Computed values

GaB₅N₃P₃ (Amm2, no. 38)
functional: PBE+D3(BJ)
atomic volume: 13.0 Å^3/atom

Cd₅S₄Se (Immm, no. 71)
functional: MACE-MPA-0 (machine-learned potential)
bulk modulus B: 67 GPa

ZnSiN₂ (R3m, no. 160)
functional: DFT-LDA
calculated direct band gap: 0.961 eV

ZrSi (Cmmm), started as Pmm2
functional: GGA-PBEsol
mean density of states in a window of roughly ±0.4 eV centred on EF: 0.507 states/eV per atom
ΔE relative to Cmmm: -0.18 meV/atom